Simulation summary

1. Mg2YAg (F-43m): DFT (r2SCAN) formation energy -0.19 eV atom⁻¹